[vdW-DF-C09] ordered Al₀.₂Sc₀.₈N (No. 87), (100) surface, 13.9 Å thick film (remark: doubtful: it includes the strain energy of another functional's geometry): surface energy = 2.21 J/m2